First-principles data

We ran r2SCAN+rVV10 on a single adsorbed Ru atom at a B step on Ru(0001) with a triangular microfacet and an ordered Bi in every third edge site (remark: this method missed its lab check on barriers; the adatom is metastable, as it's lower once it enters or rearranges the surface; it may sink or react before it hops; the program warned about an electronic state; functionals disagree on its spin; the slab's magnetism may be an artefact; the added element's arrangement is assumed) and found that its hopping barrier on the upper terrace is 0.626 eV, its hopping barrier along the step's foot is 0.890 eV, its barrier for descending the step by a hop, from its upper edge is 0.798 eV, its Ehrlich-Schwoebel barrier by a hop (descent saddle less terrace saddle) is 0.580 eV, its barrier for descending the step by exchange, from its upper edge is 0.544 eV and its Ehrlich-Schwoebel barrier by exchange (descent saddle less terrace saddle) is 0.325 eV.

When Ir/Ir(111), single adatom at an A-type step with alternating Ir and Cu edge atoms is calculated with r2SCAN+rVV10 (remark: this method missed its lab check on barriers; the added element's arrangement is assumed), the hopping barrier on the upper terrace is 0.520 eV, the hopping barrier along the step's foot is 1.385 eV, the barrier for descending the step by a hop, from its upper edge is 1.132 eV, the Ehrlich-Schwoebel barrier by a hop (descent saddle less terrace saddle) is 0.525 eV, the barrier for descending the step by exchange, from its upper edge is 0.325 eV and the Ehrlich-Schwoebel barrier by exchange (descent saddle less terrace saddle) is -0.283 eV.

We ran GGA-PBEsol on a Ni monomer at a close-packed step on Mo(110) (remark: the same calculation in r2SCAN+rVV10 missed its lab check on barriers) and found that its hopping barrier on the upper terrace is 0.463 eV, its hopping barrier along the step's foot is 0.513 eV, its barrier for descending the step by a hop, from its upper edge is 0.861 eV, its Ehrlich-Schwoebel barrier by a hop (descent saddle less terrace saddle) is 0.568 eV, its barrier for descending the step by exchange, from its upper edge is 0.932 eV and its Ehrlich-Schwoebel barrier by exchange (descent saddle less terrace saddle) is 0.639 eV.

When Cu/Cu(111), single adatom at an A-type step with alternating Cu and Si edge atoms is calculated with RPBE (remark: the same calculation in r2SCAN+rVV10 missed its lab check on barriers; the added element's arrangement is assumed), the hopping barrier on the upper terrace is 0.083 eV, the hopping barrier along the step's foot is 0.377 eV, the barrier for descending the step by a hop, from its upper edge is 0.161 eV, the Ehrlich-Schwoebel barrier by a hop (descent saddle less terrace saddle) is 0.092 eV, the barrier for descending the step by exchange, from its upper edge is 0.173 eV and the Ehrlich-Schwoebel barrier by exchange (descent saddle less terrace saddle) is 0.104 eV.